First-principles data

crystal  system  method  remark  result
initially bare Pd(111), after adsorbing 3.8 O per nm²  reaction 1/2 O2(g) → O(surface), 0.79 nm² cell  RPBE//r²SCAN+rVV10  r2SCAN+rVV10 missed its lab check; its electronic state is in doubt; r2SCAN+rVV10's magnetism here may be an artefact  cumulative average reaction energy up to this coverage, starting from zero -0.87 eV; mean reaction energy between 1.3 nm⁻² and this coverage -0.89 eV
silicon (100) surface, initially bare with p(2×2) buckled dimers, with 13.5 × 10¹⁴ F atoms/cm² adsorbed  reaction 1/2 F2(g) → F(surface), 1.18 nm² supercell  r²SCAN+rVV10  this method missed its lab check on metals; a rebuilt layer, which a real surface needn't reach  cumulative average reaction energy up to this coverage, starting from zero -4.55 eV; mean reaction energy between 10.2 nm⁻² and this coverage -4.17 eV
SrO-terminated, hydroxylated and reconstructed tetragonal SrTiO3(001) surface with two-Sr-bridging OH and lattice OH, after exchanging 5.0 OH per nm² for Br  reaction OH(surface) + HBr(g) → Br(surface) + H2O(g), 1.21 nm² supercell  r²SCAN+rVV10  not checked against measurements; a rebuilt layer, which a real surface needn't reach  cumulative average reaction energy up to this coverage, starting from zero -0.86 eV; mean reaction energy between 3.3 nm⁻² and this coverage -0.45 eV
GaN(10-10), with one NH2 on each top Ga and one H on each top N, after replacing 4.1 NH2 per nm² by Cl  reaction NH2(surface) + HCl(g) → Cl(surface) + NH3(g), 0.99 nm² cell  RPBE//r²SCAN+rVV10  not checked against measurements  cumulative average reaction energy up to this coverage, starting from zero -1.00 eV; mean reaction energy between 2.0 nm⁻² and this coverage -0.91 eV
(1-102) surface of α-Al2O3 with 4.1 HBr per nm² adsorbed on the clean surface  reaction HBr(g) → HBr(surface, split or whole), 1.22 nm² supercell  RPBE//r²SCAN+rVV10  not checked against measurements  cumulative average reaction energy up to this coverage, starting from zero -1.33 eV; mean reaction energy between 1.6 nm⁻² and this coverage -1.28 eV
clean GaAs(110) surface after uptake of 0.7 O atoms/nm²  reaction O(g) → O(surface), 1.35 nm² supercell  r²SCAN+rVV10  this method missed its lab check on metals; a rebuilt layer, which a real surface needn't reach  cumulative average reaction energy up to this coverage, starting from zero -4.56 eV
O adsorbed on clean Ag(100), coverage 18.1 nm⁻²  reaction O(g) → O(surface), 1.33 nm² supercell  rev-vdW-DF2//r²SCAN+rVV10  r2SCAN+rVV10 missed its lab check; a rebuilt layer, which a real surface needn't reach; the slab may be too thin  cumulative average reaction energy up to this coverage, starting from zero -3.51 eV
O adsorbed at 6.3 per nm² on Ge(100)-(2×1) with one H terminating each dimer atom  reaction 1/2 O2(g) → O(surface), 1.28 nm² supercell  rev-vdW-DF2//r²SCAN+rVV10  r2SCAN+rVV10 missed its lab check on metals; a rebuilt layer, which a real surface needn't reach  cumulative average reaction energy up to this coverage, starting from zero -2.62 eV; mean reaction energy between 3.1 nm⁻² and this coverage -2.62 eV
hydroxylated MgO(111), with 13.1 bridging OH per nm², after adsorbing 1.1 HCl per nm²  reaction HCl(g) → HCl(surface, split or whole), 0.92 nm² cell  RPBE//r²SCAN+rVV10  not checked against measurements  cumulative average reaction energy up to this coverage, starting from zero -0.67 eV
hydroxylated monoclinic ZrO2(-111), with 4.5 bridging OH per nm², after adsorbing 3.0 HCl per nm²  reaction HCl(g) → HCl(surface, split or whole), 1.33 nm² cell  r²SCAN+rVV10  not checked against measurements; a rebuilt layer, which a real surface needn't reach  cumulative average reaction energy up to this coverage, starting from zero -1.78 eV; mean reaction energy between 1.5 nm⁻² and this coverage -1.73 eV
O adsorbed on clean Ir(100), coverage 3.4 nm⁻²  reaction H2O(g) → O(surface) + H2(g), 1.18 nm² supercell  r²SCAN+rVV10  this method missed its lab check  cumulative average reaction energy up to this coverage, starting from zero 0.29 eV
initially bare Ru(10-10), after adsorbing 6.5 Cl per nm²  reaction 1/2 Cl2(g) → Cl(surface), 0.92 nm² cell  RPBE//r²SCAN+rVV10  r2SCAN+rVV10 missed its lab check; r2SCAN+rVV10's magnetism here may be an artefact  cumulative average reaction energy up to this coverage, starting from zero -1.94 eV; mean reaction energy between 4.4 nm⁻² and this coverage -1.37 eV
S adsorbed on clean W(110), coverage 4.7 nm⁻²  reaction 1/2 S2(g) → S(surface), 0.85 nm² supercell  RPBE//r²SCAN+rVV10  r2SCAN+rVV10 missed its lab check  cumulative average reaction energy up to this coverage, starting from zero -3.34 eV; mean reaction energy between 3.5 nm⁻² and this coverage -3.01 eV
initially bare CoSi2(111), ending in a Si-Co-Si trilayer, after adsorbing 3.6 S per nm²  reaction H2S(g) → S(surface) + H2(g), 1.10 nm² cell  rev-vdW-DF2//r²SCAN+rVV10  not checked against measurements; a rebuilt layer, which a real surface needn't reach  cumulative average reaction energy up to this coverage, starting from zero -1.17 eV
clean NbN(100) surface after uptake of 20.6 H atoms/nm²  reaction H(g) → H(surface), 0.78 nm² supercell  RPBE//r²SCAN+rVV10  not checked against measurements; a rebuilt layer, which a real surface needn't reach  cumulative average reaction energy up to this coverage, starting from zero -2.33 eV
clean (110) surface of rutile-phase TiO2 following HBr adsorption to a coverage of 3.5 molecules/nm²  reaction HBr(g) → HBr(surface, split or whole), 1.15 nm² supercell  HSE06//r²SCAN+rVV10  not checked against measurements; a rebuilt layer, which a real surface needn't reach; sensitive to the slab's thickness  mean reaction energy between 2.6 nm⁻² and this coverage -0.79 eV